Simulation summary

## Ti3Co2Ga in P4/mmm, #123
r2SCAN results
electrons per atom (filled shells, Ga 4p): 2.5
band centre from the Fermi level (filled shells, Ga 4p): -3.27 eV

## Sr3Pt4Sb4 in Immm, #71
r²SCAN+rVV10 results
permittivity at 633 nm (ε1): -4.4
permittivity at 633 nm (ε2): 13

## SrMo4O12 in Im-3m, #229
r²SCAN+U results
field gradient's asymmetry (O): 0.34
quadrupole coupling size (O): 1.72 MHz
highest NQR line (O): 0.505 MHz

## YMgZr2N in P4/mmm, #123
r2SCAN results
mean Bader charge (Y): 1.27 e
mean Bader charge (Mg): 1.12 e
mean Bader charge (Zr): -0.13 e
mean Bader charge (N): -2.14 e